DFT results

r²SCAN gives NpCo₂B₆ in Immm, no. 71 a calculated electronic band gap of 0.00 eV.